Simulation summary

According to PET-OMat-S (machine-learned potential), CoSrGe2(11-20) (space group R-3m, no. 166) (film thickness 8.0 Å) has a surface energy of 0.79 J/m².

According to PBEsol, SrB2C2(101) (space group I4/mcm, no. 140) (film thickness 8.9 Å) has a surface energy of 1.33 J/m².

At the AM05 level, AlCrTaC(10-10) (space group P6_3mc, no. 186) (film thickness 5.1 Å) (remark: doubtful: it includes the strain energy of another functional's geometry) shows a surface energy of 3.04 J/m².

According to PBEsol, ZnCaGe(10-10) (space group P-62m, no. 189) (film thickness 17.9 Å) has a surface energy of 1.11 J/m².

According to vdW-DF2, the (100) surface of Pb4CdS5 (space group Immm) (6.1 Å film) (remark: doubtful: it includes the strain energy of another functional's geometry) has a surface energy of 0.56 J/m².

At the HSE12s level, ordered AlP0.4Sb0.6(100) (space group I-4m2, no. 119) (film thickness 8.3 Å) (remark: doubtful: it includes the strain energy of another functional's geometry) shows a surface energy of 0.68 J/m².

According to PBEsol, PdFeYSi2(100) (space group I-4m2, no. 119) (film thickness 9.9 Å) has a surface energy of 2.09 J/m².

At the MS-B86bl level, Ag3SF2(010) (space group Immm, no. 71) (film thickness 9.8 Å) (remark: doubtful: it includes the strain energy of another functional's geometry) shows a surface energy of 0.14 J/m².

At the HSE06 level, WCrCN(11-20) (space group P3m1, no. 156) (film thickness 8.4 Å) (remark: doubtful: it includes the strain energy of another functional's geometry) shows a surface energy of 3.01 J/m².

According to PBEsol, the (100) surface of La2NiGaSi2 (space group Imm2) (8.3 Å film) has a surface energy of 1.37 J/m².

At the r2SCAN level, the (100) surface of SrAg2Bi2 (space group P4/nmm) (7.1 Å film) shows a surface energy of 0.52 J/m².

According to PET-OMat-S (machine-learned potential), Ga3NiSr(100) (space group I4mm, no. 107) (film thickness 6.4 Å) has a surface energy of 0.79 J/m².

According to HSE06, TaCa2Na3O6(001) (space group Fddd, no. 70) (film thickness 4.9 Å) has a surface energy of 1.08 J/m².

At the PBEsol level, Ir2LaGeP(100) (space group P4/nmm, no. 129) (film thickness 8.3 Å) shows a surface energy of 1.30 J/m².

At the HSE06 level, Zr2Ge(101) (space group I4/mcm, no. 140) (film thickness 10.4 Å) (remark: doubtful: it includes the strain energy of another functional's geometry) shows a surface energy of 2.01 J/m².

According to vdW-DF-C09, BiCaLi(100) (space group Pnma, no. 62) (film thickness 7.7 Å) (remark: doubtful: it includes the strain energy of another functional's geometry) has a surface energy of 1.06 J/m².

According to r2SCAN+rVV10, CoCa2TeO6(010) (space group P2_1/c, no. 14) (film thickness 8.4 Å) has a surface energy of 1.43 J/m².

At the HSE06 level, Pd7Nb(100) (space group I4/mmm, no. 139) (film thickness 7.8 Å) (remark: doubtful: it includes the strain energy of another functional's geometry) shows a surface energy of 1.74 J/m².

According to r2SCAN, AlGaTi(001) (space group I4_1/amd, no. 141) (film thickness 6.0 Å) has a surface energy of 1.75 J/m².

At the PET-OMat-S (machine-learned potential) level, the (010) surface of Mg4La2PtAg (space group Amm2) (6.6 Å film) shows a surface energy of 0.83 J/m².

According to WC, Al4Cu3Co(110) (space group P4/mmm, no. 123) (film thickness 8.2 Å) (remark: doubtful: it includes the strain energy of another functional's geometry) has a surface energy of 1.53 J/m².

According to HSE06, MnBiO3(001) (space group Pnma, no. 62) (film thickness 10.8 Å) (remark: doubtful: it includes the strain energy of another functional's geometry) has a surface energy of 0.29 J/m².

According to PBEsol, Na3Ba3PBi2(10-10) (space group P-62m, no. 189) (film thickness 14.5 Å) has a surface energy of 0.60 J/m².

According to AM05, the (110) surface of Au5Cu3 (space group P4/mmm) (8.0 Å film) (remark: doubtful: it includes the strain energy of another functional's geometry) has a surface energy of 1.58 J/m².

According to PBEsol, TaO2(010) (space group P2_1/c, no. 14) (film thickness 7.2 Å) has a surface energy of 1.22 J/m².

At the HSE06 level, AlGa2Mn3(100) (space group Cmmm, no. 65) (film thickness 3.8 Å) (remark: doubtful: it includes the strain energy of another functional's geometry) shows a surface energy of 0.89 J/m².

According to r2SCAN+D3(BJ)-ATM, InZn3Ca4(100) (space group I4/mmm, no. 139) (film thickness 5.2 Å) has a surface energy of 0.80 J/m².

At the PET-OMat-S (machine-learned potential) level, CdC4N2H4Cl2(100) (space group C2/m, no. 12) (film thickness 11.5 Å) shows a surface energy of 0.05 J/m².

At the r2SCAN+SOC level, CuPdSc2(110) (space group P4/mmm, no. 123) (film thickness 4.6 Å) shows a surface energy of 1.30 J/m².

According to mBEEF, TlYGeBr6(11-20) (space group P312, no. 149) (film thickness 7.2 Å) (remark: doubtful: it includes the strain energy of another functional's geometry) has a surface energy of 0.14 J/m².

At the PBEsol level, La2C2O(010) (space group C2/c, no. 15) (film thickness 6.4 Å) shows a surface energy of 0.90 J/m².

At the PBEsol level, InAgLa4(110) (space group P4/mmm, no. 123) (film thickness 5.5 Å) shows a surface energy of 0.78 J/m².